compound; case; method; remark; result
gaseous ZrO2; name: zirconium dioxide; PBE0-D3(BJ)//ωB97X-D3(BJ); not checked against measurements; "ionisation energy (vertical) 9.06 eV; vertical first electron affinity 1.57 eV; adiabatic electron affinity (EA_a) 1.62 eV; vertical detachment energy of the anion 1.69 eV"
surface step BH₃* + F* → BH₂* + HF* on an Mo(110) slab carrying 10.7 preadsorbed F atoms per nm²; periodic surface cell of 1.12 square nanometres; optB88-vdW//rev-vdW-DF2; "not checked against measurements; the layer rearranges into a higher form than its reference, and a lower one may exist; an adsorbed state may be short-lived; the layer has a lower arrangement that the search missed"; reaction energy E_rxn, non-interacting separate adsorbates 0.90 eV